DFT results

At the DFT-LDA level, orthorhombic CaNi2AlGa (space group F222) shows a density of states within about 0.4 eV of the Fermi energy of 0.579 states/eV per atom.
At the DFT (PBEsol) level, In2Pd4SnSbBi2 (space group Cm) shows a B0 of 93 GPa.
At the DFT (r2SCAN) level, orthorhombic ordered Sc3Ga0.5Al0.5 (space group Amm2) shows a density of states within about 0.4 eV of the Fermi energy of 1.270 states/eV per atom.
At the DFT (PBEsol) level, a chromium-on-molybdenum substitution (Cr_Mo) in triclinic VMo2S4 (space group P-1) (substitution level 1/8) shows a DOS spin polarization near EF of 0.03 % and a net spin magnetization integrated over the cell of 0.289 Bohr magnetons.
According to hybrid DFT (HSE06), a neutral Ir vacancy (14-fold site) in Mg2Ta2Ir3 (space group R-3m) (28-atom cell, from the pure elements) (remark: doubtful: it includes the strain energy of another functional's geometry) has a ΔEf of 2.35 eV.
At the HISS level, a thin film exposing the (001) face of Ti2NbGe6 (film thickness ca. 14 Å, {0001} surface in the underlying hexagonal setting, Mo substitution at the outermost Ti positions) shows a density of states within about 0.2 eV of the Fermi energy of 0.404 states/eV per atom.
According to PET-OMat-S (machine-learned potential), the (001) surface of PtCu6 (space group I4/mmm) (11.4 Å film) has a surface energy of 1.64 J m-2.
At the hybrid DFT (HSE06) level, the tetragonal PtNi5(110) surface (space group P4/mmm) (5.5 Å thick) (remark: doubtful: the run may have ended in a false, metastable or unconverged electronic or spin state) shows a net magnetization of 0.85 μ_B/atom.
At the WC level, the (010) surface of CdZnO2 (space group Cmc21) (12.6 Å film) shows an electron affinity χ of 5.08 eV.
According to MGGAC, Cd substituting for Ga in Mg4In5Ga (space group P4/mmm) (1 in 4) has a density of states within about 0.4 eV of the Fermi energy of 0.352 states/eV per atom.
According to DFT (PBEsol), the cubic Ca2HgSn(110) surface (space group Fm-3m) (8.0 Å thick) (remark: doubtful) has a workfunction of 3.54 eV.
According to hybrid DFT (HSE06), an iodine-on-selenium substitution (I_Se) (next to 2 Mn) in orthorhombic CsGdMnSe3 (space group Cmcm) (substitution level 1/18) (remark: not the ground state) has a theoretical largest eigenvalue gap in the neighborhood of the Fermi level of 1.689 eV, a net spin magnetization integrated over the cell of 71 Bohr magnetons and a highest spin moment of any atom of 6.888 Bohr magnetons.